Computed values

At the DD-PBE0 on HSE06 geometries level, a C–Sb defect pair (C_Si–Sb_Si) in diamond cubic Si (Fd-3m) (charge 0, spin 1/2, about C3v symmetry, nucleus: Si with 1 C at 1.94 Å and 3 Si at 2.36 to 2.41 Å, 1.94 Å from the atom with the most spin, mean of 3 alike) shows an atomic spin population (Voronoi partitioning) of 0.014 electrons.
At the HSE06 hybrid DFT level, a F substitutional on O in polar orthorhombic HfO2 (Pca21) (charge 0, spin 1/2, on the O site with 3 Hf at a mean 2.10 Å, about C1 symmetry, nucleus: Hf with 7 O at 2.06 to 2.25 Å, 3.16 Å from the atom with the most spin) (remark: this charge is never the stable one; the electron may be partly the host's own) shows an atomic spin population (Voronoi partitioning) of 0.217 electrons, a Ns↑ − Ns↓ in the atom's PAW sphere of 0.001 electrons, a local p-channel spin population (PAW-sphere projection) of 0.004 electrons and an integrated d spin density inside the atomic PAW sphere of 0.174 electrons.
According to HSE06 hybrid DFT, O on C's site next to O on C's site in 4H-SiC (P63mc) (4H polytype, charge -1, spin 1/2, on the hexagonal site of C and the hexagonal site of C, about C1 symmetry, nucleus: Si with 1 O at 1.86 Å and 3 C at 1.92 to 1.94 Å, with the most spin) has an atomic spin population (Voronoi partitioning) of 0.241 electrons, a Ns↑ − Ns↓ in the atom's PAW sphere of 0.029 electrons, a local p-channel spin population (PAW-sphere projection) of 0.068 electrons and an integrated d spin density inside the atomic PAW sphere of 0.015 electrons.
At the r2SCAN on HSE06 geometries level, a C–Ge defect pair (C_N–Ge_Si) in beta-Si3N4 (P63/m) (charge 0, spin 1/2, on the N site with 3 Si at a mean 1.73 Å, about Cs symmetry, nucleus: Si with 3 N at 1.73 Å and 1 C at 1.80 Å, 1.8 Å from the atom with the most spin, mean of 2 alike) shows an atomic spin population (Voronoi partitioning) of 0.014 electrons.
At the PBEsol on HSE06 geometries level, a Fe substitutional on Si in quartz (SiO2) (P3221) (charge +1, spin 3/2, about C2 symmetry, nucleus: Si with 4 O at 1.59 to 1.66 Å, 3.21 Å from the atom with the most spin, mean of 2 alike) shows an atomic spin population (Voronoi partitioning) of 0.017 electrons.